First-principles data

According to r2SCAN, against HSE06's band edges, the point defect Rh_Ti in bismuth tetratitanate [C2/m, No. 12] has a donor ionization energy of 2.26 eV, an EA − EV of 1.51 eV and an ionization energy of the deepest defect level, measured from the nearer band edge of 1.51 eV.